Within DFT (PBE), ordered Cs1.5K0.5Se3 (space group Cm) is found to have a formation energy of -0.8 eV/atom.